Crystal & Space group & Method & Remark & Energy of formation [eV per atom] & experiment \\
\hline
Ag$_2$S$_2$SiTe & Imm2 & HSE06 hybrid DFT & doubtful: it includes the strain energy of another functional's geometry & -0.36 & - \\
BaO$_7$Si$_2$Zr & C2 & r2SCAN meta-GGA & - & -3.27 & - \\
Br$_6$CaPb$_2$ & C2/m & vdW-DF-C09 & - & -1.80 & - \\
H$_2$SeSr$_2$ & I4/mmm & RPA@r²SCAN & - & -1.30 & - \\
NSnTi$_2$ & R$\bar{3}$m & MS-PBEl & - & -1.03 & - \\
Al$_4$CuIr$_2$Mo & P4mm & vdW-DF-C09 & doubtful: it includes the strain energy of another functional's geometry & -0.48 & - \\
monoclinic ZrNaAsO$_5$ & C2/c & DFT (PBEsol) & - & -2.29 & - \\
AlNaS$_4$Zn$_2$ & I$\bar{4}$2m & DFT (PBEsol) & - & -0.97 & - \\
AlAsBN & Pmm2 & r2SCAN meta-GGA & - & -0.27 & - \\
AgPd3AuSn & P1 & r2SCAN meta-GGA & - & -0.29 & - \\
fluorite-type lead(IV) oxide & - & DFT (PBEsol) & - & -0.80 & PbO2 (P42/mnm): formation enthalpy -65 kcal/mol (291 K) \\
AuInScZn & F$\bar{4}$3m & r²SCAN+rVV10 & - & -0.52 & - \\